DFT results

[DFT-LDA] monoclinic Pb2CdSnSe4 (P2/m, #10): volume = 25.4 Å³/atom